- bare Cu(111) as against amorphous HfO2 with 6.7 × 10¹⁴ OH/cm², initial uptake of bis(cyclopentadienyl)dimethylhafnium after the inhibitor trimethoxy(propyl)silane (100 Pa; a layer with a one-molecule gap in each cell wherever it stays), partial pressure of the precursor: 10 Pa: transition-state theory on optB88-vdW//r2SCAN+rVV10 (no better than guessing on published processes) (remark: r2SCAN+rVV10 missed its lab check on sticking probabilities; first steps on ideal surfaces, not a film's selectivity; one patch of a glass that a learned potential made; the limits are for a further step that takes 1 s or no time; this approach missed its lab check on selectivity) log10 uptake-rate ratio, Cu(111) over HfO2, at 150 °C (lower bound) -11.8, upper estimate of log10 of the uptake rate on Cu(111) relative to HfO2 at 150 °C 2.2